DFT results

LDA predicts that the (100) surface of CoFe [Cmmm] (8.3 Å film) has an average DOS within approximately ±0.2 eV of the Fermi level of 1.149 states/eV per atom, a spin polarization near the Fermi level of -62.15 % and a largest single-site spin moment (m_max) of 2.769 μB.
PBEsol predicts that ordered NiSi0.25Ge0.75 [Pm] (remark: doubtful: it includes the strain energy of another functional's geometry) has a formation energy from the elements of -0.41 eV per atom.
PBE predicts that a (110)-oriented NiRuHf2 surface [Fm-3m] (6.8 Å slab) has an average DOS within approximately ±0.2 eV of the Fermi level of 0.842 states/eV per atom.
PW91 predicts that a (11-20)-oriented ordered AlP0.5As0.5 surface [R3m] (5.9 Å slab) has an IP of 5.49 eV.
HSE06@PBE predicts that Hf2MgO5 [Cmcm] has a calculated Eg of 6.54 eV.
r2SCAN+D3(BJ) gives a nanosheet of As2Te3 [C2/m] (3-layer) an IP of 4.86 eV.
Stillinger-Weber (force field) gives Zn10S6TeSe3 [P1] a bulk elastic modulus of 82 GPa.
PW91 gives the (100) surface of Ti2CSi [Pmn21] (8.9 Å film) an average DOS within approximately ±0.2 eV of the Fermi level of 0.448 states/eV per atom.
MACE-MPA-0+D3(BJ) (machine-learned potential) predicts that a neutral tin self-interstitial (Sn_i) in PtSnS2Se2 [P3m1] (24-atom supercell, referenced to the pure elements) has a formation energy E_f of 0.11 eV.
PBE gives the (10-10) surface of CoAl [R-3m] (6.2 Å film) a WF of 4.06 eV.
rSCAN predicts that the (100) surface of GeSiO4 [Cmmm] (6.1 Å film) (remark: doubtful: it includes the strain energy of another functional's geometry) has a surface formation energy of 1.13 J/m^2.
HSE06@PBE gives a (10-10)-oriented Mo2AlKO8 surface [P-3m1] (4.9 Å slab) a calculated Eg of 2.01 eV.